Simulation summary

| Formula | System | Theory | Remark | log10(k1/s⁻¹), forward step, T = 200 °C | log10(k1/s⁻¹), forward step, T = 300 °C | log10(k1/s⁻¹), forward step, T = 400 °C | 300 °C reverse rate constant per site at unit coverages, log10(k/s⁻¹) |
|---|---|---|---|---|---|---|---|
| reaction Ru(CH3C(O)CHC(CH2)O)(acac)2* → Ru(acac)2* + CH3C(O)CHC(CH2)O* on Ru(0001) | acac: acetylacetonate | harmonic transition-state theory on rev-vdW-DF2 | this method missed its lab check on barriers; close to its periodic image, so may depend on the cell's size; the barrier may be too low, as DFT didn't follow the whole path | 7.0 | 8.1 | 8.9 | 4.4 |
| bond-breaking step MoBr4* → MoBr3* + Br* on iodine-precovered molybdenum (110), 5.3 I nm⁻² | 1.12 nm² cell | harmonic transition-state theory on RPBE//rev-vdW-DF2 | the layer rearranges into a higher form than its reference, and a lower one may exist; the barrier may be too high, as the path starts above the reactants' lowest state; the barrier may be too low, as DFT didn't follow the whole path | 0.1 | 2.3 | 3.8 | -4.5 |